First-principles data

We ran r2SCAN with HSE06 band edges on interstitial O (O_i) in orthorhombic Zn2SnO4 in Cmmm, orthorhombic (remark: further charges may be stable) and found that its FWHM at 300 K of the luminescence from hole capture by a centre of charge -2 is 0.52 eV.
We ran r2SCAN+rVV10 with HSE06 band edges on interstitial In (In_i) in wurtzite InP in P63mc, hexagonal and found that its emission bandwidth at 300 K for electron capture by a center of charge +2 is 0.20 eV.
When Si-site Ta (Ta_Si) in zircon-type HfSiO4 is calculated with HSE, the FWHM at 300 K of the luminescence from hole capture by a centre of charge 0 is 0.75 eV.
We ran r2SCAN with HSE06 band edges on O-site Cl (Cl_O) in monoclinic V2O3(SeO4)2 in C2/c, monoclinic (site (0.15, 0.12, 0.91), multiplicity 8, Wyckoff letter f) and found that its FWHM at 300 K of the luminescence from hole capture by a centre of charge 0 is 0.58 eV.
We ran r2SCAN with HSE06 band edges on S-site F (F_S) in triclinic AgZn3GaS5 in P1, triclinic (on the 1a site, fractional coordinates 0.1, 0.13, 0.4) and found that its FWHM at 300 K of the luminescence from hole capture by a centre of charge -1 is 0.44 eV.
When S-site Cl (Cl_S) in monoclinic AsS2 in P21, monoclinic (on the 2a site, fractional coordinates 0.32, 0.51, 0.44) is calculated with r2SCAN+rVV10 with HSE06 band edges, the emission bandwidth at 300 K for electron capture by a center of charge 0 is 0.42 eV.
We ran r2SCAN with HSE06 band edges on a vacant Se site (Va_Se) in rhombohedral CaMgSe2 in R-3m, rhombohedral (remark: further charges may be stable) and found that its FWHM at 300 K of the luminescence from hole capture by a centre of charge +1 is 0.48 eV.
We ran r2SCAN with HSE06 band edges on F on O's site in Sr2DyNbO6 in P21/c (site 4e at 0.18 0.02 0.27) (remark: further charges may be stable) and found that its FWHM at 300 K of the luminescence from hole capture by a centre of charge 0 is 0.70 eV.
We ran r2SCAN with HSE06 band edges on O vacancy in Li2Ti6O13 in C2/m (site 4i at 0.16 0 0.9) (remark: further charges may be stable) and found that its FWHM at 300 K of the luminescence from hole capture by a centre of charge +1 is 0.69 eV.
When a vacant In site (Va_In) in orthorhombic In2SnO5 in Cmcm, orthorhombic is calculated with r2SCAN with HSE06 band edges (remark: further charges may be stable), the FWHM at 300 K of the luminescence from hole capture by a centre of charge 0 is 0.63 eV.
We ran r2SCAN with HSE06 band edges on Si-site As (As_Si) in LSO (Lu2SiO5) and found that its FWHM at 300 K of the luminescence from hole capture by a centre of charge -1 is 0.74 eV.
When Ba-site K (K_Ba) in cubic Ba2InTaO6 in Fm-3m, cubic is calculated with r2SCAN with HSE06 band edges, the emission bandwidth at 300 K for electron capture by a center of charge 0 is 0.61 eV.
When interstitial Te (Te_i) in tetragonal ordered Mg0.5Cd0.5Te in P-4m2, tetragonal is calculated with r2SCAN+rVV10 with HSE06 band edges, the emission bandwidth at 300 K for electron capture by a center of charge +1 is 0.28 eV.
We ran r2SCAN with HSE06 band edges on Al on Sn's site in TiSnO4 in I41md and found that its emission bandwidth at 300 K for electron capture by a center of charge 0 is 0.65 eV.
We ran r2SCAN with HSE06 band edges on a vacant O site (Va_O) in orthorhombic K2CdO2 in Pbcn, orthorhombic (remark: further charges may be stable) and found that its FWHM at 300 K of the luminescence from hole capture by a centre of charge 0 is 0.47 eV.
When Ga vacancy in CaGa2S4 in Fddd (site 32h at 0.09 0.3 0.25) is calculated with r2SCAN with HSE06 band edges (remark: further charges may be stable), the emission bandwidth at 300 K for electron capture by a center of charge +1 is 0.64 eV.